Computed values

With ωB97M-V/SMD//B3LYP-D4 with no outer waters, we obtain for [AgCl(H2O)2] (solvent: water) (distorted T-shaped, singlet) a WBI(Ag–Cl) of 0.36, a smallest Ag–O(water) Wiberg bond index (WBI) of 0.05 and a max Wiberg BO for Ag–aqua bonds of 0.14.
Calculations on the aqueous species AgCl(OH)⁻ (linear, singlet) with ωB97M-V/SMD//B3LYP-D4 with no outer waters yield a WBI(Ag–Cl) of 0.34 and a bond order between silver and coordinated OH⁻ from Wiberg analysis of 0.29.